Simulation summary

compound	space group	case	functional	remark	result	measured
Pd₅B(010) slab	P2₁/c	-	RPBE	-	adsorption energy of intact O₂ (RPBE) -0.33 eV	-
Ac₇Rh₅(101) slab	C2/m	-	r²SCAN	-	surface formation energy 0.70 J/m²	-
columbite NiNb₂O₆	-	-	r2SCAN+U	-	theoretical density 5.61 g/cm³; energy above the convex hull of competing phases -41 meV/atom	-
As₄Se₃	Pnma	-	DD-RSH-CAM with spin-orbit coupling	-	computed E_g 2.39 eV	-
Sr2AlGe3	Pnma	-	PBEsol	-	atomic volume 24.9 Å³ per atom	-
Ca₂Pd₃Cu(12-32) slab	R-3m	-	r2SCAN+rVV10	-	surface formation energy 1.44 J/m²	-
Mg₂Al₇	P-31m	-	PBEsol	-	atomic volume 17.4 Å³ per atom	-
Cu₄CdGe₂S₇	Cc	-	r²SCAN	-	bulk modulus 77 GPa	-
InN	F-43m	(110) surface	r²SCAN	-	VBM depth below vacuum 5.27 eV	-
SrLaCu₄(102) slab	Pmmm	-	the study of adsorption in HSE06 (starting from r2SCAN's structures)	-	COOH adsorption energy (HSE06) -1.50 eV; HSE06 adsorption energy difference (COOH minus HCOO) 1.486 eV; HCOO adsorption energy (HSE06) -2.98 eV	-
Mg2TiO4	Cmmm	-	r2SCAN+U	-	atomic volume 10.8 Å³ per atom	-
antifluorite Rb2O	Fm-3m	(331) surface	r²SCAN	-	surface formation energy 0.26 J/m²	-
Ba₆Sn₂O	P2₁/c	-	r2SCAN+rVV10	-	atomic volume 38.9 Å³ per atom	-
EuZn₂Sn₂(112) slab	P4/nmm	-	r2SCAN+rVV10	-	work function φ 4.12 eV	-
Al6C3N2	R-3m	-	r²SCAN	-	bulk modulus 178 GPa	-
Sr₃CaS₄	Cmmm	-	HSE06	-	computed E_g 3.41 eV	-
orthorhombic inverse perovskite Sr₃SiO(100) slab	-	-	r²SCAN	on (100), C next to Sr, H to O and Sr	ΔE‡_diss(CH₄*, r²SCAN) 0.81 eV; r2SCAN activation energy for CH₄ dissociation from the gas phase 0.702 eV; r2SCAN TS energy for CH₄ dissociation relative to the gas-phase molecule and clean surface 0.70 eV	-
Cu2ZnSnTeSe3	P1	carriers: holes	HSE06 with spin-orbit coupling where it matters, averaged at 300 K, over all directions	-	avg. m_h* at the HSE06 level 0.47 m_e	-
La₄O₄Se₃	Amm2	-	r²SCAN	-	E_form -3.14 eV per atom	-
Er₄AlS₂(012) slab	Cmcm	-	r²SCAN	-	work function φ 3.63 eV	-
YFeAl	Imma	-	r²SCAN	the magnetic order is undecided	largest local moment 2.76 Bohr magnetons; magnetic polarization J 0.00 T; magnitude of the spin polarisation of the Fermi-level density of states 0.00 %; ferromagnetic stabilization energy relative to the lowest competing magnetic order -4 meV per magnetic atom	YFeAl (MgZn2 type, P63/mmc): saturation moment per atom = 0.033 μB
Ge₂Te₃	P-31m	-	rev-vdW-DF2	-	magnetic moment per atom 0.00 Bohr magnetons per atom	-
MgZr2Cu	P4mm	(001) surface	RPA, on RPBE's structures	-	RPA adsorption energy of CO -1.31 eV	-
Zr₅N₆	C2/m	Nᵢ defect	r²SCAN	-	binding energy for single-N insertion -2.33 eV; ΔV on adding one N atom 6.7 Å^3; M_tot(host cell + one N atom) − M_tot(host cell) 0.00 Bohr magnetons	-
RbInTe2	I4/mcm	neutral In vacancy, In-rich	r2SCAN+rVV10	-	defect formation enthalpy ΔH_f 3.44 eV	-
MgMnF6	R-3	-	r2SCAN+U	-	shear modulus μ 38 GPa; Young's modulus 82 GPa	-
SmRhBi	Pnma	-	r2SCAN+rVV10	-	E_form -0.85 eV per atom	-
C₆O₂F₄	P2₁/c	-	a fit to the RPA's screening (on r2SCAN's bands)	-	inverse screening length μ 1.32 Å⁻¹	-
Pb5Te4Se	R-3m	-	vdW-DF-cx	-	atomic volume 32.7 Å³ per atom	-
pseudowollastonite-type SrGeO3	C2/c	-	r2SCAN+U, at the ground state's structure	-	estimated depth of the Ce³⁺ 5d level below the conduction band edge -0.37 eV	-
Np₂Ru₃Ge	R-3m	-	r²SCAN	-	largest local moment 3.48 Bohr magnetons; magnetic polarization J 0.69 T; magnitude of the spin polarisation of the Fermi-level density of states 45 %; ferromagnetic stabilization energy relative to the lowest competing magnetic order 104 meV per magnetic atom	-
Ba3O	Cmme	(011) surface	LDA	-	work function φ 2.48 eV	-